Simulation summary

| Compound | Symmetry | Method | Result |
|---|---|---|---|
| Pb₄Hf₃ZrS₁₂ | #6 | PET-OMAD-S+D3(BJ) (machine-learned potential) | modulus of rigidity (Hill average) 27.46 GPa; VRH Young's modulus 66.60 GPa; highest Γ-point phonon frequency of the simulation cell 338.0 cm^-1; excess enthalpy over a mechanical mixture of Pnma PbZrS₃ and Pnma PbHfS₃ 0.037 meV per atom; Poisson's ratio (Voigt–Reuss–Hill average) 0.213; longitudinal sound velocity v_l (polycrystalline) 3.241 km s⁻¹ |
| Ge₃SnSi₂N₈ | #6 | DFT (PBEsol) | modulus of rigidity (Hill average) 64.72 GPa; VRH Young's modulus 173.7 GPa; highest Γ-point phonon frequency of the simulation cell 974.7 cm^-1 |
| Sb₂Ge₂Se₅ | #164 | rVV10 | modulus of rigidity (Hill average) 27.22 GPa; VRH Young's modulus 67.36 GPa; C11 93.04 GPa; C12 24.34 GPa; C13 26.32 GPa; C33 55.19 GPa |
| Pt₈Si₃Ge | #123 | PET-OMAD-S (machine-learned potential) | modulus of rigidity (Hill average) 53.26 GPa; VRH Young's modulus 147.4 GPa; highest Γ-point phonon frequency of the simulation cell 404.1 cm^-1; Poisson's ratio (Voigt–Reuss–Hill average) 0.384; longitudinal sound velocity v_l (polycrystalline) 4.295 km s⁻¹; transverse elastic wave velocity in the polycrystal 1.867 km s⁻¹ |